With r²SCAN+D3(BJ), we obtain for WReSe2Te2 [P-6m2] a D(E) averaged from about 0.2 eV below to about 0.2 eV above EF of 0.488 states/eV per atom. With SCAN, we obtain for YAlO3 [R32] (remark: doubtful) a directional harmonic mean hole mass ⟨1/mh*⟩⁻¹ of 1.702 m_0.